1. amorphous Ga-Zn oxide (Ga:Zn = 2:1), Zn atom (neighbours O at 1.83, 1.93 and 1.95 Å; nearest metal Zn at 2.93 Å; 2.17 Å from the defect) at an O vacancy (charge +2; the missing O was bonded to 2 Ga and 1 Zn; nearest metals Zn at 2.2 Å, Ga at 2.9 Å, Ga at 3.4 Å, Ga at 3.4 Å and Zn at 3.4 Å): HSE06 ΔSCF on r2SCAN geometries (remark: not checked against measurements; a learned potential made the glass; includes a lasting rearrangement of the glass; without the cell's charged background, about 0.2 eV higher per unit of positive charge) ΔEB(Zn 2p) with respect to the pristine-film Zn average 1.14 eV
2. HfO2 (hafnium oxide) (space group #29), H_i-Y_Hf complex, charge -2, C1 symmetry: HSE06 at r2SCAN's lattice mean H–Hf distance over 2 neighbors of the defect H atom in a 96-site cell with one k-point 2.024 angstrom
3. reconstructed OH-terminated amorphous SiO2 after addition of HF at 4.1 per nm², recoil ejection of H2O from the surface, kick along the outward normal to the group H2O as a whole, which has no covalent bonds to the surface and whose H is outermost, 1.45 nm² cell at 0 K: HSE06 on r2SCAN geometries (remark: not checked against measurements; a learned potential made the glass) energy cost of removing a neutral H2O group with both fragment and surface held rigid 0.73 eV
4. hydroxylated m-ZrO2(-111) surface with terminal OH, bridging OH and H2O coverages of 2.3, 2.3 and 2.3 nm⁻², C atom (in C2H6In; bonded to 3 H and In; one of 2 alike) of the adsorbed product of the step O-H* + InMe3 → O-InMe2* + CH4, coverage 0.75 per nm²: r2SCAN ΔSCF on r2SCAN+rVV10 geometries (remark: its lab check passed, but had no case like this; the product may have lower forms) EB(C 1s) (adsorbate-free surface E_vac = 0, calibrated to one experimental line) 288.74 eV
5. amorphous Ga-Zn oxide (Ga:Zn = 1:1), O atom (neighbours Ga at 1.81 Å (which has 4 O), Ga at 1.84 Å (4 O), Zn at 2.11 Å (4 O); 3.52 Å from the defect) at an O vacancy (charge +2; the missing O was bonded to 2 Ga and 1 Zn; nearest metals Zn at 2.5 Å, Ga at 2.9 Å, Ga at 2.9 Å, Zn at 2.9 Å and Ga at 3.1 Å): r2SCAN with a full core hole (remark: such values missed their lab check; a learned potential made the glass; includes a lasting rearrangement of the glass) O K-edge absorption onset shift relative to the same atom without the defect -0.93 eV, O K-edge NEXAFS centroid shift referenced to the same atom without the defect -0.29 eV
6. a-InGaZnO (In:Ga:Zn = 5:1:6), O atom (bonded to 3 In; 2.68 Å from the defect) at an O vacancy holding one H (charge +1; as H on metal; the missing O was bonded to 3 In and 1 Ga; nearest metals Ga at 1.7 Å, In at 2.4 Å, In at 2.4 Å, In at 2.8 Å and Zn at 3.5 Å): r2SCAN (remark: such values missed their lab check; a learned potential made the glass) electric quadrupole coupling constant C_Q of the O-17 nucleus 5.04 MHz, quadrupolar asymmetry parameter ηQ 0.85
7. bimolecular gas-phase abstraction step SiCl3 + WO2Cl2 → SiCl4 + WO2Cl: transition-state theory with Eckart tunneling on ωB97M-V//ωB97X-D3(BJ) (remark: not checked against measurements; strong spin-orbit coupling is left out) log10 of the per-collision reaction probability at 100 °C in the high-pressure limit -7.8, log10 of the per-collision reaction probability at 200 °C in the high-pressure limit -7.4, log10 of the per-collision reaction probability at 300 °C in the high-pressure limit -7.1, log10 of the per-collision reaction probability at 400 °C in the high-pressure limit -6.9
8. epitaxial Al0.25Ga0.75N on GaN(0001) with no misfit strain relaxation, Al atom (bonded to 3 N at 1.88 to 1.90 Å; 1.9 Å from the defect's centre; 3.6 Å into the Al0.25Ga0.75N from the interface at the N face (000-1) of GaN) at an N vacancy (charge 0; spin moment 1 μB; 4.1 Å into the Al0.25Ga0.75N from the interface at the N face (000-1) of GaN) in a stack: PBEsol ΔSCF on HSE06 geometries (remark: atoms' shifts narrowly missed their lab check; one small model of the interface; the alloy is an ordered stand-in; the mean of any spin-split line; includes a move of the unpaired electrons, which photoemission may not show; the frozen core made Al's shifts 12% off in test molecules) Al 2p CLS vs. the same atom with the defect absent 0.04 eV
9. the reaction Rh(cod)(Cp)* → Rh(cod)* + (Cp)* on Rh(211) precovered with 11.2 H per nm², 1.78 nm² cell, cod: 1,5-cyclooctadiene: rev-vdW-DF2 (remark: this method missed its lab check on clean surfaces' barriers; an adsorbate's ring lies on the surface, and has nearly left its metal; the barrier may be too high, as the path starts above the reactants' lowest state) activation energy from the adsorbed reactant 0.85 eV
10. MgZnO2 (Pmc2₁) with 3.12% Sn on the Zn site, 6.6×10²⁰ Sn atoms/cm³, ordered alloy, periodic array of neutral dopants, at the undoped r2SCAN lattice, no spin-orbit coupling: LAK on r2SCAN geometries (remark: not checked against measurements; the conduction band edge is ill-defined) energy of the lowest split conduction-band-edge level in the doped crystal relative to the undoped edge -1.025 eV, spectral weight of the lowest level formed by splitting of the conduction band edge Ec 31 %, doping-induced energy shift of the second level from the bottom of the split CB edge manifold 0.336 eV, spectral weight of the second-lowest sublevel of the split CBM 68 %
11. Si28B6P4O75 glass (a borophosphosilicate with Si, B and P in the atomic proportions 14:3:2), one Cl2 molecule, at one cell's bottleneck, in a ring of 8 Si, 1 B, 2 P and 11 O atoms, centred 1.82 Å from the nearest atom of the undisturbed glass, closest contact Cl to O 2.68 Å: r2SCAN+rVV10 (remark: not checked against measurements; the glass is a bond-switching model) gas permeation barrier, taken as the maximum insertion energy along the easiest path through the glass with respect to the free gas 1.04 eV, energy barrier for diffusion along the easiest path through the glass (highest point minus lowest-energy site) 1.57 eV, ZPE correction to the activation energy of permeation 0.04 eV
12. indium zinc oxide (amorphous, 1 In per 2 Zn), O atom (bonded to 3 In; 3.58 Å from the defect) at an O vacancy holding one H (charge -1; as H on metal; the missing O was bonded to 2 In and 2 Zn; nearest metals Zn at 1.9 Å, In at 2.1 Å, Zn at 2.4 Å, In at 2.5 Å and Zn at 2.9 Å): LAK on r2SCAN geometries (remark: such values missed their lab check; a learned potential made the glass; it may ionize in a larger cell; metals trap two of the electrons, and in HSE06 such forms are almost never as stable as charge +1; includes a lasting rearrangement of the glass) electric quadrupole coupling constant C_Q of the O-17 nucleus 4.85 MHz
13. H/Ge(110) at a coverage of one H on every top-layer Ge atom, etch step (*Ge)(*GeH)2GeH + Br(g) → (*Ge)(*GeH)2Ge• + HBr(g) (Br• taking H), 1.36 nm² cell: HSE06-D3(BJ)//r2SCAN+rVV10 (remark: its k-points omit Γ, so the gap may be too wide) calculated electronic gap of the starting thin slab model, counting surface states 2.47 eV, pre-reaction highest occupied energy level of the slab with respect to vacuum -5.15 eV, E_LUMO (slab, before reaction, vs. vacuum) -2.68 eV
14. wurtzite AlN (space group P63mc), Ca on Al's site next to Si on Al's site, in its lowest form at each charge: HSE06 (remark: the spin is unsure; the pair may not be bound; not checked against measurements) change in charged-state formation energy at EF = VBM, q = +2, hydrostatic ΔV/V = -1.5% 182 meV, change in charged-state formation energy at EF = VBM, q = +2, hydrostatic ΔV/V = +1.5% -178 meV, strain-induced shift in formation energy under -2% in-plane biaxial strain on (001), q = +2, EF = E_VBM 44 meV, ΔE_form (-1% strain, uniaxial stress ∥ [100], q = +2, EF at VBM, most stable orientation) -17 meV, ΔE_form (+1% strain, uniaxial stress ∥ [100], q = +2, EF at VBM, most stable orientation) -33 meV
15. Ti2AlN (titanium aluminum nitride) (space group #194), interstitial carbon diffusion, at rest C takes a site of N and pushes that atom out, at the highest saddle for diffusion in three dimensions, C next to 1 N: r2SCAN (remark: rough, from a coarse k-mesh) relaxation volume ΔV_rel 11.2 Å^3
16. MoSi2 (space group I4/mmm), interstitial Si: r2SCAN (remark: not checked against measurements) activation volume of migration in the basal plane 1.2 Å^3, Vineyard prefactor of the jump rate, basal-plane hop 2.2 THz, magnitude of the imaginary frequency at the saddle point for basal-plane migration 2.7 THz
17. reaction Ru(chd)(CO)3* + O* → Ru(cyclo[CH2CHCHCHCHCH])(CO)3* + OH* on Ru(10-15) precovered with 5.9 O per nm², 1.69 nm² cell, chd: 1,3-cyclohexadiene: RPBE//rev-vdW-DF2 (remark: a ligand is bound by another atom than usual; the layer rearranges into a higher form than its reference, and a lower one may exist; an adsorbed state may be short-lived; the search may have missed a lower arrangement of the layer) activation energy Ea (reference: reactants adsorbed separately) 1.53 eV
18. β-Si3N4(0001) with 6.0 F and 6.0 NH per nm², etch step (*N)SiF3 + HF(g) → *NH + SiF4(g) (HF breaking the last Si-N back bond; once the site has reacted with 2 HF), 1.50 nm² cell: transition-state theory on HSE06-D3(BJ)//r2SCAN+rVV10 with a ωB97M-V cluster correction (remark: r2SCAN+rVV10 missed its lab check on barriers) base-10 logarithm of the reaction rate in s⁻¹ per unoccupied site, starting from the gaseous reactant at 1 Torr and 25 °C -13.7, base-10 logarithm of the reaction rate in s⁻¹ per unoccupied site, starting from the gaseous reactant at 1 Torr and 250 °C -6.9, base-10 logarithm of the reaction rate in s⁻¹ per unoccupied site, starting from the gaseous reactant at 1 Torr and 600 °C -3.2, base-10 logarithm of the first-order rate constant in s⁻¹ for reaction of the adsorbed reactant at 25 °C -8.9, base-10 logarithm of the first-order rate constant in s⁻¹ for reaction of the adsorbed reactant at 250 °C -0.3, base-10 logarithm of the first-order rate constant in s⁻¹ for reaction of the adsorbed reactant at 600 °C 4.3
19. 6-layer stack of BN in Ab Ca Ab Ca Ab Bc stacking, sites lettered from the bottom, anions in capitals: optB86b-vdW (remark: not checked against measurements) in-plane lattice parameter a constrained to the monolayer value 2.510 angstrom, dipole potential step (upper vacuum relative to lower vacuum) 145.7 mV, out-of-plane dipole moment per unit area P_2D (positive upward) 1.29 pC/m
20. CdTe (cadmium telluride) (space group #216), Cu interstitial at the perfect screw dislocation, Burgers vector 1/2⟨110⟩, line along ⟨110⟩, core structure: shuffle set, in the middle of a six-membered ring, one defect per 18.5 Å of line: r2SCAN nearest-neighbour distance of Cu in the bulk, charge state +1 2.64 angstrom, net charge on the copper atom from Löwdin population analysis, for the bulk defect with total charge +1 0.50 e
21. ceria (CeO2) (space group Fm-3m), interstitial Ar: HSE06 (remark: the guest may have taken a host atom's site; this charge state isn't settled) Ar–O nearest-neighbour bond length for charge +2 2.54 angstrom
22. a-InGaZnO (In:Ga:Zn = 3:1:1), In atom (bonded to 6 O; 3.80 Å from the defect) at interstitial H (charge -1; as H on metal; nearest metals Zn at 1.6 Å, In at 2.3 Å, In at 2.6 Å, Zn at 3.7 Å and Ga at 3.7 Å): r2SCAN (remark: such values missed their lab check, which had only other elements; a learned potential made the glass; usually not the lowest form at this charge; includes a lasting rearrangement of the glass) C_Q(¹¹⁵In) -174 MHz, quadrupolar asymmetry parameter ηQ 0.56
23. tetragonal (P42/nmc) Hf0.5Zr0.5O2 with Ti on 12.5% of the cation sites, clamped to the polar phase's (001) plane at -2% biaxial strain, in its own lowest orientation, one quasi-random Hf14Zr14Ti4O64 cell: LDA (remark: the same calculation in r2SCAN+rVV10 missed its lab check; the tetragonal cell is distorted, and is tetragonal only on average) tr(ε^S)/3 (static, relative) 33.5, out-of-plane static permittivity at constant strain, with the four-fold axis perpendicular to the film 20.8, lowest principal low-frequency permittivity at constant strain, electronic plus ionic 20.6, intermediate principal static dielectric constant at constant strain 33.2, largest principal low-frequency dielectric constant, clamped (fixed strain) 46.7
24. clean Cu2O(111) slab, F atom (in C2F3O2; bonded to C; one of 3 alike) of reacted CF3COOH (split into C2F3O2 (on Cu) and H (on O)), coverage 0.81 per nm²: PBEsol ΔSCF on r2SCAN+rVV10 geometries (remark: not checked against measurements; another termination may be more stable; the surface is metastable, as it has a lower form; includes a rearrangement of the slab; other products may be lower; less sure, as electrons probably drifted into a level that the hole pulls down) F 1s BE shift (reference: F attached to C in CF3COOH vapor) -1.72 eV
25. β-Ga2O3, Mo_Ga center, on the Ga site with 6 O neighbours at a mean 2.00 Å, net spin 2 μB at charge +1 and 3 μB at charge 0: DD-r2SCAN (remark: the host also self-traps holes; from an extrapolated curve; such barriers missed their lab check, and real ones can be far lower) ΔEb for hole capture, q = 0 (classical, from potential energy curves along the configuration coordinate) 1.73 eV
26. Dy2O3 (space group Ia-3), Re on Dy's site, on the 8a site with 6 O neighbours at a mean 2.28 Å: HSE06 most positive thermodynamically stable charge state 4 e, lowest stable charge state 0.00 e
27. defect complex of an oxygen vacancy and an added sulfur atom near the a-La2O3/a-SiO2 heterointerface, 0.5 Å into the amorphous La2O3 from interface 1: HSE06 (remark: one site in one model; its depth differs with its charge; this method missed its lab check) a_iso (29Si, atom with the most spin, q = -1) -1127.1 MHz
28. short-circuited TiN(111)/Hf0.5Zr0.5O2(001)/TiN(111) capacitor with a polar Pca2_1 film and Ti-terminated electrodes, 8 cation planes thick, ordered alloy, rock-salt TiN strained to fit the film, abrupt single-domain model, polarization counted from cubic fluorite, with Pt in place of the metal of the electrode's first plane at its top interface: r2SCAN+rVV10 (remark: not checked against measurements; an electrode reconstructed) shift in the average of the top and bottom electron barriers on switching the polarization from down to up 0.39 eV, energy per unit area for upward polarization relative to downward -2.23 J/m², top-electrode voltage that equalises the energies of the two polarisation states (to first order) 2.29 V
29. Nb at the Cu(111)/3C-SiC(111) coincidence interface with Si-terminated SiC, substituting on the most compressed Cu site, one solute atom per 0.72 nm², matched at 13:9 surface cells, rotated by 13.9°, SiC strained by -1.4% and -1.4%: r2SCAN (remark: not checked against measurements; an idealized interface, with no sites tried inside the SiC) segregation energy ΔE_seg from a bulk Cu substitutional site (negative if bound) -0.22 eV
30. HNMe2 adsorbed on fluorinated rutile GeO2(110), with 5.6 terminal F and 5.6 bridging F per nm², coverage 0.93 per nm², intact: r2SCAN+rVV10 (remark: not checked against measurements; the gap nearly closes, so it's sensitive to the cell and method; depends on the slab's thickness) electronic adsorption energy ΔE_ads, exothermic negative -0.67 eV
31. ZrF4 + SiHCl3 → Zr(SiCl3)F3 + HF (silylation, gas phase): ωB97M-V//ωB97X-D3(BJ) (remark: not checked against measurements; an atom bridges the metal and another atom in the product) molar reaction enthalpy ΔrH at T = 298 K 217.7 kJ mol⁻¹, ΔG of reaction at 100 °C and 1 bar 218.6 kJ mol⁻¹, ΔG of reaction at 200 °C and 1 bar 219.7 kJ mol⁻¹, ΔG of reaction at 300 °C and 1 bar 220.9 kJ mol⁻¹, ΔG of reaction at 400 °C and 1 bar 222.0 kJ mol⁻¹
32. reaction Ti(CH3)2Cp2* → Ti(CH2)(CH3)Cp2* + H* on Si-terminated C54-TiSi2(111) precovered with 13.2 H per nm², 1.82 nm² cell: r2SCAN+rVV10//rev-vdW-DF2 (remark: the same calculation in rev-vdW-DF2 missed its lab check on clean surfaces' barriers; the surface itself rearranges; the layer rearranges into a lower form than its reference; the layer has a lower arrangement that the search missed; the barrier may be too high, as the path starts above the reactants' lowest state; counts from the reactant's rearranged layer; the top may be too high, as its layer is in a higher form than the reactant's; the search may have missed a lower arrangement of the layer; may include a further rebuilding of the surface; only an estimate, as no saddle converged) activation energy from the adsorbed reactant 2.13 eV